Simulation summary

SiH4(ads) → SiH3(ads) + H(ads) on iPr-dad-precovered (0.6 nm⁻²) Ni/Si-terminated NiSi(111), 1.54 nm² cell, iPr-dad: 1,4-diisopropyl-1,4-diazabutadiene; rev-vdW-DF2; r(Si···H) of the scissile bond in the transition structure: 2.01 Å; magnitude of the imaginary vibrational wavenumber at the saddle point, slab kept rigid: 518 cm-1; Q_ads^TS (Bader, net): -0.05 e; ZPE(TS) − ZPE(reactant state): -0.05 eV
the reaction Si2H6* → SiH3SiH2* + H* on Si-terminated Mo3Si(110) precovered with 17.7 F per nm², 1.35 nm² cell; rev-vdW-DF2 (remark: the surface itself rearranges; the layer rearranges into a higher form than its reference, and a lower one may exist); r(Si···H) of the scissile bond in the transition structure: 2.47 Å; magnitude of the imaginary vibrational wavenumber at the saddle point, slab kept rigid: 561 cm-1; Q_ads^TS (Bader, net): -0.09 e; ZPE(TS) − ZPE(reactant state): 0.00 eV